Computed values

- In2CrTeO8 [Cmmm]: r2SCAN bandgap pressure coefficient αP 0.1 meV/GPa, calculated band gap volume deformation potential -0.01 eV, calculated volume deformation potential of the minimum direct band gap -0.05 eV, d ln μ/d ln V of the magnetic moment μ 0.59, B 183 GPa
- monoclinic MgGeSiO5 [C2/c]: r2SCAN bandgap pressure coefficient αP 62.1 meV/GPa, calculated band gap volume deformation potential -11.5 eV, calculated volume deformation potential of the minimum direct band gap -11.4 eV, B 185 GPa
- Sr4Sb2O [P21/m]: r2SCAN+rVV10 bandgap pressure coefficient αP 91.5 meV/GPa, calculated band gap volume deformation potential -2.51 eV, calculated volume deformation potential of the minimum direct band gap -2.51 eV, B 27.4 GPa
- WMo3Te4Se4 [P3m1]: r2SCAN+rVV10 bandgap pressure coefficient αP 40.0 meV/GPa, calculated band gap volume deformation potential -1.46 eV, calculated volume deformation potential of the minimum direct band gap -1.46 eV, B 36.4 GPa
- cubic Hf3SiO8 [P-43m]: r2SCAN bandgap pressure coefficient αP 18.1 meV/GPa, calculated band gap volume deformation potential -4.59 eV, calculated volume deformation potential of the minimum direct band gap -4.72 eV, B 253 GPa
- cubic Yb2ScNbO6 (ytterbium scandium niobium oxide) [Fm-3m]: r2SCAN bandgap pressure coefficient αP -1.5 meV/GPa, calculated band gap volume deformation potential 0.27 eV, calculated volume deformation potential of the minimum direct band gap 0.27 eV, B 175 GPa
- triclinic C6H12CoN8O8 [P-1]: r2SCAN+rVV10 bandgap pressure coefficient αP -12.5 meV/GPa, calculated band gap volume deformation potential 0.19 eV, calculated volume deformation potential of the minimum direct band gap 0.18 eV, d ln μ/d ln V of the magnetic moment μ 0.01, B 15.1 GPa
- Cs2ZnCl4 [Pnma]: r2SCAN+rVV10 bandgap pressure coefficient αP 72.9 meV/GPa, calculated band gap volume deformation potential -1.20 eV, calculated volume deformation potential of the minimum direct band gap -1.20 eV, B 16.4 GPa
- orthorhombic YVO3 (yttrium vanadium oxide) [Imma]: r2SCAN+U bandgap pressure coefficient αP 4.0 meV/GPa, calculated band gap volume deformation potential -0.73 eV, calculated volume deformation potential of the minimum direct band gap -0.13 eV, d ln μ/d ln V of the magnetic moment μ 0.25, B 181 GPa
- rhombohedral TlSmSe2 (thallium samarium selenide) [R-3m]: r2SCAN+rVV10 (remark: 4f levels left out) bandgap pressure coefficient αP -116 meV/GPa, calculated band gap volume deformation potential 5.17 eV, B 44.4 GPa
- monoclinic Ba2NdBiO6 (barium neodymium bismuth oxide) [C2/m]: r2SCAN (remark: 4f levels left out) bandgap pressure coefficient αP 47.2 meV/GPa, calculated band gap volume deformation potential -5.65 eV, calculated volume deformation potential of the minimum direct band gap -6.92 eV, B 120 GPa
- monoclinic BaZn2F6 (barium zinc fluoride) [C2/m]: r2SCAN bandgap pressure coefficient αP 23.8 meV/GPa, calculated band gap volume deformation potential -1.27 eV, calculated volume deformation potential of the minimum direct band gap -1.83 eV, B 53.3 GPa
- CdS [R3m]: r2SCAN+rVV10 bandgap pressure coefficient αP 36.1 meV/GPa, calculated band gap volume deformation potential -2.28 eV, calculated volume deformation potential of the minimum direct band gap -2.28 eV, B 63.1 GPa; vs measured: CdS (hexagonal, P63mc): bulk modulus 59 GPa (293 K, polycrystal average from single-crystal data); CdS (wurtzite, P63mc): pressure slope of the gap 45 meV/GPa (direct gap)
- monoclinic strontium tetrafluoroberyllate (SrBeF4) [P21/c]: r2SCAN bandgap pressure coefficient αP 83.8 meV/GPa, calculated band gap volume deformation potential -4.69 eV, calculated volume deformation potential of the minimum direct band gap -4.69 eV, B 56.0 GPa
- orthorhombic MgAlCrO4 (magnesium aluminum chromium oxide) [Imma]: r2SCAN+U bandgap pressure coefficient αP 9.1 meV/GPa, calculated band gap volume deformation potential -1.76 eV, calculated volume deformation potential of the minimum direct band gap -1.61 eV, d ln μ/d ln V of the magnetic moment μ 0.18, B 193 GPa
- C21H25NO6 [P1]: r2SCAN+rVV10 bandgap pressure coefficient αP -133 meV/GPa, calculated band gap volume deformation potential 1.16 eV, calculated volume deformation potential of the minimum direct band gap 1.16 eV, B 8.7 GPa
- MnSe2O5 [Pbcn]: r2SCAN+U bandgap pressure coefficient αP -99.2 meV/GPa, calculated band gap volume deformation potential 5.77 eV, calculated volume deformation potential of the minimum direct band gap 5.66 eV, d ln μ/d ln V of the magnetic moment μ 0.03, B 58.1 GPa
- orthorhombic Ag2GaCrF8 (silver gallium chromium fluoride) [Cmmm]: r2SCAN+U bandgap pressure coefficient αP 4.4 meV/GPa, calculated band gap volume deformation potential -0.24 eV, calculated volume deformation potential of the minimum direct band gap -0.24 eV, d ln μ/d ln V of the magnetic moment μ 0.02, B 54.9 GPa
- SrAl2O4 [C2]: r2SCAN bandgap pressure coefficient αP 74.2 meV/GPa, calculated band gap volume deformation potential -6.23 eV, calculated volume deformation potential of the minimum direct band gap -6.13 eV, B 84.0 GPa
- MnSc2SnO6 [R3]: r2SCAN+U bandgap pressure coefficient αP -2.2 meV/GPa, calculated band gap volume deformation potential 0.39 eV, calculated volume deformation potential of the minimum direct band gap 0.39 eV, d ln μ/d ln V of the magnetic moment μ 0.04, B 173 GPa
- tetragonal YCuOSe [P4/nmm]: r2SCAN bandgap pressure coefficient αP 55.9 meV/GPa, calculated band gap volume deformation potential -4.96 eV, calculated volume deformation potential of the minimum direct band gap -4.96 eV, B 88.8 GPa
- Na(C2H5O2N)(NO3) [Cc]: r2SCAN bandgap pressure coefficient αP 15.6 meV/GPa, calculated band gap volume deformation potential -0.34 eV, calculated volume deformation potential of the minimum direct band gap -0.38 eV, B 22.0 GPa
- orthorhombic CsVO(PO4) [P212121]: r2SCAN+U bandgap pressure coefficient αP 10.2 meV/GPa, calculated band gap volume deformation potential -0.28 eV, calculated volume deformation potential of the minimum direct band gap -0.25 eV, d ln μ/d ln V of the magnetic moment μ 0.06, B 27.7 GPa
- β-silyl rubidium: r2SCAN bandgap pressure coefficient αP -168 meV/GPa, calculated band gap volume deformation potential 1.97 eV, calculated volume deformation potential of the minimum direct band gap 2.05 eV, B 11.7 GPa